Simulation summary

Crystal  Case  Functional  Remark  Core-level Ga 2p binding-energy shift (relative to its element's mean in the defect-free film) [eV]
amorphous InGaZnO4 of low density (4.75 g/cm³)  Ga atom (neighbours O at 1.83, 1.85, 1.85 and 1.85 Å; nearest metal Zn at 2.89 Å), defect-free, quenched sample 2  LAK ΔSCF on r2SCAN geometries  not checked against measurements; a learned potential made the glass  -0.13